Calculated properties

Q: What does PBEsol ΔSCF on r2SCAN+rVV10 geometries give for Si(110), with one H on each top Si atom?
A: The interior Si 2p3/2 XPS peak position (ca. 4 Å deep) on a vacuum-referenced binding-energy scale calibrated with one measured line is 104.03 eV.

Task: estimate the PBEsol ΔSCF on r2SCAN+rVV10 geometries result for a surface Si atom (bonded to 3 O, and to O of the adsorbate; 1.2 Å below the adsorbate-free surface's top heavy atom) beside reacted iPrOH (split into C3H7O (on Si) and H (on O)) on dried amorphous SiO2, with strained, exposed Si and 1.4 free OH per nm² (coverage 0.69 per nm²) (remark: its lab check passed, but had no case like this; one small patch, and a learned potential made the glass; the surface is metastable, as it has a lower form; other products may be lower).
Answer: Si 2p3/2 core ionization energy (relative to the vacuum level of the surface with no adsorbate, calibrated using one experimental peak) 108.69 eV and binding energy offset of the silicon 2p3/2 photoemission peak from the substrate's own peak 0.12 eV